DFT results

DFT-PBEsol run on MgGeTe2 (R-3m) (remark: doubtful) finished: low-frequency dielectric constant = 82.6
WC run on AgCuAu₂ (Pmm2, #25) (remark: doubtful: it includes the strain energy of another functional's geometry) finished: formation energy = 0.00 eV per atom
DFT-HSE06 run on Ag₃SO₄F (P4̄3m, #215), uniaxially strained by -1% along [110] finished: computed lowest direct bandgap = 3.768 eV, E(ε) − E(0) = 0.093 meV atom⁻¹, uniaxial normal stress (compression negative) = -0.214 GPa
MACE-MPA-0 (machine-learned potential) run on NaAgCaSnS₄ (I4̄, #82) (remark: without LO-TO splitting) finished: top zone-centre optical mode = 315 1/cm
DFT (LDA) run on Na₂LiTlI₄ (Cmmm, #65) finished: average ε∞ = 4.683, polarization-averaged long-wavelength refractive index = 2.164
PET-OMat-S (machine-learned potential) run on ZnCdHg2SeS2Te (Pm) finished: transverse acoustic velocity vT in polycrystalline form = 1.586 km/s, θD from elastic constants = 174.3 K
PET-OMAD-S (machine-learned potential) run on ordered Cd₀.₂Hg₀.₄Zn₀.₄Se (R3m, #160), +1.2% equibiaxial strain in (0001) finished: lowest Γ-point phonon frequency excluding acoustic modes (imaginary reported as negative) = 18.74 1/cm
DFT-PBEsol run on ZrMo₅C₆ (P4/mmm, #123) finished: formation energy = -0.07 eV per atom
DFT-PBEsol run on Cs₃RbAuI₂Cl (Pm, #6) finished: mean atomic volume = 47.4 Å^3/atom
SevenNet-l3i5 (machine-learned potential) run on SrCaZnN2 (I4mm) (remark: without LO-TO splitting) finished: top zone-centre optical mode = 679 1/cm
SevenNet-0 (machine-learned potential) run on Eu2Cu2SiGe (P-6m2), on the lattice of Ca2Cu2SiGe (remark: without LO-TO splitting) finished: top zone-centre optical mode = 285 1/cm
DFT-HSE06 run on HfSeH₂ (R3m, #160), -1.5% equibiaxial strain in (0001) finished: computed lowest direct bandgap = 1.278 eV, E(ε) − E(0) = 5.229 meV atom⁻¹, ⟨σ∥⟩ (tension positive) = -4.824 GPa